First-principles data

* gas-phase dissociative ionization e⁻ + PH2(OEt) → PH(OEt)⁺ + H + 2 e⁻: ωB97M-V//ωB97X-D3(BJ) (remark: not checked against measurements) thermochemical threshold energy at 0 K 10.91 eV
* O vacancy near the interface of SiO2-on-Si(001) (structure model 2), interface 1, depth 0.2 Å into a-SiO2, 2 silicon neighbors: HSE06 (remark: one site in one model; one charge is only metastable; not converged with the cell's size; this method missed its lab check) vertical level above valence band of Si (charge +2 to +1) 0.08 eV, relaxation energy after the vertical transition (charge +2 to +1) 0.31 eV, mass-weighted displacement ΔQ between the charge states (+2/+1) 2.6 amu^½ Å
* clean (001)-oriented C54 TiSi2 surface, O atom (bonded to 2 Si and Ti of the surface) of reacted O3 (split into 3 × O (on Si and Ti)), θ = 0.64 nm⁻²: r2SCAN+rVV10 (remark: the thin slab distorts; the surface is metastable, as it has a lower form; other products may be lower) shortest bond length O-Si (to the surface) 1.71 Å, longest bond length O-Si (to the surface) 1.74 Å, bond length O-Ti (to the surface) 2.17 Å, height above the adsorbate-free surface's top heavy atom 0.8 Å
* cobalt monosilicide (P213), Co vacancy: RPBE (remark: the same calculation in r2SCAN missed its lab check on diffusion in compounds) migration barrier 3.05 eV, activation energy of diffusion, formation plus migration (stoichiometric crystal at 300 °C) 4.19 eV
* bare tungsten(110), MoCl5 adsorbed on a full inhibitor layer of 1,2-ethanedithiol (bound by ethanedithiol → C2H4* + 2 S* + H2; 2.0 per nm²), less one molecule per cell,, 1.48 nm² supercell: optB88-vdW//r2SCAN+rVV10 (remark: not checked against measurements; the inhibitors move aside, over an unknown barrier) molecular adsorption energy (negative if bound) -4.99 eV
* gaseous LaOCl, name: chlorooxolanthanum: ωB97X-D3(BJ) zero-point energy 0.078 eV
* the gas-phase reaction SiMe3(OMe) + NH3 → SiMe2(NH2)(OMe) + CH4: transition-state theory on ωB97M(2)//PBE0-D3(BJ) (remark: not checked against measurements; the barrier from the reactants' complex may be much higher) log10 of the rate per molecule in s⁻¹ under 100 Pa of the co-reactant (200 °C) -20.5, log10 of the rate per molecule in s⁻¹ under 100 Pa of the co-reactant (300 °C) -16.5, log10 of the rate per molecule in s⁻¹ under 100 Pa of the co-reactant (400 °C) -13.7
* O interstitial defect in amorphous InGaZnO4, cooling rate = 3 K/ps, at a site where it rests at charge 0 as a peroxide ion, with O bonded to Ga at 1.98 Å, In at 2.39 Å, In at 2.48 Å, and O bonded to Zn at 2.09 Å, Zn at 2.12 Å, Ga at 2.13 Å: HISS (remark: a learned potential made the glass; not checked against measurements, and a related check on crystals missed; a single hole may be bound too weakly; one site in one model; includes a lasting rearrangement of the glass) transition level below conduction band (-1/-2) 1.73 eV, transition level above valence band (-1/-2) 1.87 eV
* copper dialuminide (I4/mcm), Ni dopant on a Cu site, element-rich limits at μ_i = μ_i(pure element) or where a vacancy formation energy reaches zero, other compounds neglected: RPBE on r2SCAN geometries (remark: not checked against measurements) solution energy (Cu-rich, Ni from bulk Ni) -0.88 eV, solution energy (Al-rich, Ni from bulk Ni) -1.34 eV
* reaction Ir(C2H4)2Cp(g) + 9 HCOOH(g) → Ir(s) + 18 CO(g) + 31/2 H2(g): ωB97M(2) with measured sublimation enthalpies (remark: the same calculation in ωB97M-V missed its lab check) reaction enthalpy at 298 K 13.31 eV
* non-crystalline In–Ga–Zn oxide with [In]:[Ga]:[Zn] = 3:1:2, O atom (bonded to 2 In and 2 Ga; to 2 In and 1 Ga without the defect; 2.31 Å from the defect) at an O vacancy (charge +2; the missing O was bonded to 1 In, 2 Ga and 1 Zn; nearest metals Zn at 2.0 Å, In at 2.1 Å, Ga at 2.2 Å, Ga at 2.3 Å and In at 3.7 Å): r²SCAN (remark: not checked against measurements; a learned potential made the glass; includes a lasting rearrangement of the glass; without the cell's charged background, about 0.2 eV higher per unit of positive charge; with the core hole its sign may differ) initial-state O 1s binding-energy shift (relative to its element's mean in the defect-free film) 0.35 eV, initial-state O 1s binding-energy shift (relative to the same atom without the defect) 0.68 eV
* Si(100)-(2×1), with one Cl on each dimer atom, Cl atom (in Cl2MoO2; bonded to Mo; one of 2 alike) of reacted MoO2Cl2 (turned into Cl3MoO2 (with Cl from the slab, on Si)), coverage 0.85 per nm²: HSE06 ΔSCF on r2SCAN+rVV10 geometries (remark: its lab check passed, but had no case like this; other products may be lower; less sure, as electrons probably drifted into a level that the hole pulls down) core-level Cl 2p3/2 binding energy (from the vacuum level of the adsorbate-free surface, calibrated to one measured line) 203.94 eV
* CF2 on Ru(0001)-(1×1)-H with H in fcc hollow sites, coverage 0.99 per nm², reacted: CHF2 (with H from the surface, on Ru): rev-vdW-DF2 (remark: not checked against measurements; other products may be lower) reactive adsorption energy from the gas (negative if exothermic) -1.85 eV
* polar orthorhombic Hf0.5Zr0.5O2 (space group 29) with cation-site Al at 6.25% and compensating O vacancies on 1.56% of the O sublattice, biaxially strained (-2%) (111) film, one Hf15Zr15Al2O63 special quasi-random supercell, monodomain state, direction 1 the long axis and direction 3 the polar axis, with P measured from fluorite: r2SCAN+rVV10 (remark: not checked against measurements; the polar phase is strongly distorted) elastic constant C11 324 GPa, elastic constant C22 415 GPa, elastic constant C33 426 GPa, elastic constant C23 144 GPa, elastic constant C13 123 GPa, elastic constant C12 145 GPa
* Mo(110) (clean) vs. a-HfO2 (6.7 OH nm⁻²), initial uptake of MoCl5 after the inhibitor pyridine (100 Pa; a layer with a one-molecule gap in each cell wherever it stays), at 10 Pa precursor: transition-state theory on rev-vdW-DF2//r2SCAN+rVV10 (no better than guessing on published processes) (remark: this method missed its lab check on sticking probabilities; first steps on ideal surfaces, not a film's selectivity; one patch of a glass that a learned potential made; this approach missed its lab check on selectivity; uptake on HfO2 may be too high; uptake on Mo(110) may be too high) log10 of the uptake rate on Mo(110) over that on HfO2 (250 °C) 0.0, log10 of the uptake rate on Mo(110) over that on HfO2 (400 °C) -0.2
* TaSi2 (P6222), Li migration by the vacancy mechanism, on Si's site, paired with a vacancy of Si: r²SCAN Bader charge of Li (in the lowest state) 0.82 e, magnetic moment of Li (in the lowest state) 0.0 μB, relaxation volume (in the lowest state) 0.7 Å³, shortest Li-Si distance (in the lowest state) 2.51 Å, shortest Li-Ta distance (in the lowest state) 2.66 Å
* the gas-phase reaction YBr3 → YBr2 + Br: CCSD(T)//PBE0-D3(BJ) (remark: not checked against measurements) bond dissociation enthalpy at 298 K 450.8 kJ/mol
* RuYB2 (Pnma), r2SCAN-relaxed structure, b < a < c: r2SCAN + Boltzmann transport with a constant mean free path (remark: this method missed its lab check) apparent carrier density from the size of the mean Hall coefficient at 295 K 1.46 ×10²² cm⁻³, Hall mobility at 295 K per nm of mean free path 2.01 cm²/(V s)
* a free-standing (110) film of 8 cation layers cut from monoclinic (P21/c) Hf0.5Zr0.5O2, Hf and Zr in alternate planes, with 3 × (O replaced by NH) on each face per 38 Å² cell: one-shot HSE06 on r2SCAN+rVV10 orbitals and geometries (remark: this method missed its lab check; sensitive to the arrangement of H; the k-mesh can miss a band edge) ionisation energy (from the bulk band edge, mean of both faces) 6.13 eV
* 3C-carborundum, B dopant on a Si site, q = -1, n_def = 1 × 10²⁰ cm⁻³, no scattering by free carriers: HSE06 (partly with r2SCAN force constants) + T-matrix and Boltzmann transport (remark: the same calculation in r2SCAN missed its lab check on dopants that give free carriers; the defect's scattering is probably a little low) lattice thermal conductivity at 200 K 759 W/(m K), lattice thermal conductivity at 400 K 309 W/(m K), lattice thermal conductivity at 600 K 197 W/(m K)
* 4H-SiC (P63mc) with As on 2.78% of the C sites (1.3×10²¹ cm⁻³), periodic array of neutral dopants, site beside 4 Si (hexagonal), at the undoped r2SCAN lattice, site symmetry 3m, no spin-orbit coupling: r²SCAN (remark: not checked against measurements; another form is close in energy, and other methods may prefer it) Fermi level above the conduction band edge (undoped host with as many electrons in rigid bands) 0.378 eV, density of states at the Fermi level (undoped host with as many electrons in rigid bands) 7.7e+21 per eV per cm³
* pseudomorphic Mo on bare θ-TaN(0001), ending in Ta: rev-vdW-DF2 (remark: the same calculation in r2SCAN+rVV10 missed its lab check on wetting) energy per atom to add monolayer 1 from the unstrained bulk metal (negative if it wets) 0.22 eV, energy per atom to add monolayer 2 from the unstrained bulk metal 0.14 eV, energy per atom to add monolayer 3 from the unstrained bulk metal 0.32 eV, change in surface energy from the first monolayer, against the bulk metal 0.47 J/m², binding energy per atom of the first monolayer against free atoms (positive if bound) 6.54 eV
* electron-impact ion-pair formation from gas-phase Sn(SiH3)4 yielding Sn(SiH3)3⁺ and SiH3⁻: r2SCAN-D4//ωB97X-D3(BJ) (remark: not checked against measurements) thermochemical threshold energy at 0 K 8.16 eV
* monoclinic ZrO2 (P21/c), S on O's site, on the O site with 3 Zr neighbours at a mean 2.09 Å, net spin 0 μB at charge +2 and 1 μB at charge +1: DD-r2SCAN (remark: it has rearranged away from the named sites; a lower electronic state was found; one charge is never the lowest (negative U); such values missed their lab check) relaxation energy (charge +2, from the geometry of charge +1) 2.49 eV, Huang Rhys factor (charge +2, from the geometry of charge +1) 42, effective phonon energy (charge +2, along the +2/+1 configuration coordinate) 58 meV, relaxation energy (charge +1, from the geometry of charge +2) 2.12 eV, Huang Rhys factor (charge +1, from the geometry of charge +2) 66, effective phonon energy (charge +1, along the +2/+1 configuration coordinate) 29 meV
* Mo in place of one Ti atom 2.2 Å below the Ti(0001) surface: rev-vdW-DF2 (remark: this method missed its lab check on pure metals; magnetic, but relaxed without spin) substitution energy (Mo taken from solid Mo, Ti returned to solid Ti) 0.36 eV
* β-gallium sesquioxide, complex of interstitial O and a Si dopant on a Ga site, charge 0, spin 1/2, on the Ga site with 4 O at a mean 1.84 Å, about C1 symmetry, nucleus: Ga with 6 O at 1.92 to 2.09 Å, 3.38 Å from the atom with the most spin: r2SCAN on HSE06 geometries (remark: this charge is never the stable one) quadrupole coupling eQVzz/h of ⁶⁹Ga -12.5 MHz, net spin on the atom (in its Voronoi cell) -0.001 electrons
* α-TeO2 (P41212), N on O's site: HSE06 (remark: an unsure finite-size correction; the host's gap may be too narrow; not checked against measurements) transition level above valence band (+5/+2) 1.32 eV, transition level below conduction band (+5/+2) 2.89 eV
* SiOCH model surface of methylated a-SiO2 (2.8 Si-CH3/nm², 1.4 OH/nm²), reaction O-H* + HfCl4 → O-HfCl3* + HCl at a full inhibitor layer of bis(dimethylamino)dimethylsilane (bound by SiMe2(NMe2)2 + H* → SiC4H12N* + C2H7N; 0.7 per nm²), 1.45 nm² supercell: r2SCAN+rVV10 (remark: one patch of a glass that a learned potential made; the slab may have a lower form) reacting H-Cl distance at the transition state 1.43 Å, reacting Hf-O distance at the transition state 2.02 Å, reacting O-H distance at the transition state 1.40 Å, reacting Hf-Cl distance at the transition state 2.78 Å
* non-crystalline In–Ga–Zn oxide with [In]:[Ga]:[Zn] = 1:3:2, O vacancy (charge +1; the missing O was bonded to 1 Ga and 3 Zn; nearest metals Zn at 1.4 Å, Ga at 1.6 Å, Ga at 3.2 Å, Zn at 3.2 Å and Ga at 3.6 Å): LAK on r2SCAN geometries (remark: not checked against measurements; a learned potential made the glass; this form is never the stable one in HSE06) standard deviation of the whole ESR pattern from In, Ga and H hyperfine splittings 37.4 mT, standard deviation of the whole ESR pattern from In, Ga and H hyperfine splittings (without the nucleus that adds most) 2.5 mT, participation ratio of the spin (as a share of a cell of about 170 atoms) 0.045
* HfH2⁻ formation by electron attachment to gas-phase HfH2Cl with loss of a neutral chlorine atom: B2GP-PLYP-D3(BJ)//ωB97X-D3(BJ) (remark: not checked against measurements; spin-contaminated) thermochemical threshold energy at 0 K 5.01 eV
* gas-phase dissociative electron attachment e⁻ + Si(nPr)(OMe) → Si(OMe)⁻ + nPr: CCSD(T)//ωB97X-D3(BJ) (remark: not checked against measurements) thermochemical threshold energy at 0 K 2.53 eV
* gaseous GaCl3(C2H4)⁺, doublet, in loosely held pieces, cation of: trichloro(ethylene)gallium: ωB97X-D3(BJ) (remark: DFT may falsely share the charge between the ion's pieces) shortest Ga-Cl distance 2.066 Å, shortest Ga-C distance 3.645 Å